{"compound": "SeO3", "space_group": "No. 114", "system": "external pressure of 6 GPa", "method": "rev-vdW-DF2", "remark": "doubtful", "hole mass (harmonic mean over directions) [m_e]": 4.420}
{"compound": "Ca2AsI", "space_group": "P3m1", "system": "+1.12% shear strain between [0001] and [1-100]", "method": "PBEsol", "remark": "doubtful", "hole mass (harmonic mean over directions) [m_e]": 0.999}